{"compound": "C4H16Cl4FeN2", "space_group": "P21/c", "system": "at 1 GPa", "method": "r2SCAN+D3(BJ)", "longest Fe–X distance (X = first-shell neighbor) [Å]": 2.312, "volume change [%]": -7.285}